DFT results

Within r²SCAN, the (111) surface of Mg6Pt [Cmcm] is found to have a WF of 3.75 eV.
a (2 1 0)-oriented orthorhombic DyPtSi surface [Pnma, #62] was studied in r²SCAN, where its WF equals 3.84 eV.
a (1 0 0)-oriented tetragonal Pb3Sn surface [P-4m2, #115] was studied in r²SCAN, where its WF equals 4.05 eV.
Within r²SCAN, the (015) surface of Ni2Pd [Immm] is found to have a WF of 4.54 eV.
The (001) surface of Ba3Ge2Si2 [Immm] was studied in r²SCAN, where its WF equals 1.98 eV.
a (1 1 2)-oriented tetragonal MnSn4 surface [I4/mmm, #139] was studied in r2SCAN+rVV10, where its WF equals 4.20 eV.
a (0 1 0)-oriented orthorhombic BaMg2Cu surface [Cmcm, #63] was studied in r²SCAN, where its WF equals 2.17 eV.
a (0 0 1)-oriented tetragonal Cu3SiTe4 surface [I-42m, #121] was studied in r2SCAN+rVV10, where its WF equals 5.14 eV.
a (0 1 0)-oriented monoclinic Sc5SiTe5 surface [C2/m, #12] was studied in r2SCAN+rVV10, where its WF equals 4.08 eV.
Within r²SCAN, a (11-22)-oriented hexagonal Ti5Ga3B surface [P63/mcm, #193] is found to have a WF of 3.93 eV.
Within r²SCAN, the (11-20) surface of Zr5Pb3 [P63/mcm] is found to have a WF of 4.38 eV.
a (01-15)-oriented rhombohedral BaTh3As4 surface [R-3m, #166] was studied in r2SCAN+rVV10, where its WF equals 2.70 eV.